Computed values

At the DFT-HSE06 level, K3SmI6 [P21/c] (remark: 4f levels left out) shows a theoretical bandgap of 4.37 eV. According to DFT-r2SCAN, BaSn2Sb2 [R-3m] has a theoretical bandgap of 0.00 eV.